Computed values

## orthorhombic BaSi2P2ON6 (space group Pmn21, orthorhombic)
DFT-r2SCAN results
energy of formation: -1.34 eV/atom

## cubic La2Pa6As7 (space group Fm-3m, cubic)
DFT-r2SCAN results
energy of formation: -1.08 eV/atom

## cubic ScNiSn (space group F-43m, cubic)
DFT-r2SCAN results
energy of formation: -0.65 eV/atom

## rhombohedral TlAc2I2 (space group R-3m, rhombohedral)
vdW-DF3-opt2 results
energy of formation: -0.97 eV/atom

## NbRhSb (space group Pnma)
DFT-PBEsol results
energy of formation: -0.36 eV/atom

## tetragonal Sc2Hf2HO (space group P-4m2, tetragonal)
DFT-PBE results
energy of formation: -1.01 eV/atom

## orthorhombic KCaRu4P4 (space group Cmmm, orthorhombic)
DFT-r2SCAN results
energy of formation: -0.85 eV/atom

## rhombohedral LaInI (space group R-3m, rhombohedral)
DFT-r2SCAN results
energy of formation: -1.23 eV/atom

## tetragonal BiAsO4 (space group I41/a, tetragonal)
r²SCAN+D4 results
energy of formation: -1.49 eV/atom
experiment: BiAsO4 (phase not stated): formation enthalpy = -795.21 kJ/mol (298.15 K)

## orthorhombic Nd2Ru2SnC (space group Immm, orthorhombic)
DFT-r2SCAN results
energy of formation: -0.45 eV/atom

## tetragonal NbPt5Si (space group P4/mmm, tetragonal)
DFT-r2SCAN results
energy of formation: -0.72 eV/atom

## orthorhombic ScOF (space group Pmmn, orthorhombic)
r²SCAN+D4 results
energy of formation: -4.07 eV/atom

## Zn3In2S6 (space group P3m1)
DFT-r2SCAN results
energy of formation: -0.81 eV/atom

## tetragonal SrHf2Pd2 (space group I4/mmm, tetragonal)
DFT-r2SCAN results
energy of formation: -0.54 eV/atom

## trigonal LiY3Br2 (space group P-3m1, trigonal)
DFT-r2SCAN results
energy of formation: -1.00 eV/atom

## KLaO2 (space group R-3m)
DFT-r2SCAN results
energy of formation: -2.87 eV/atom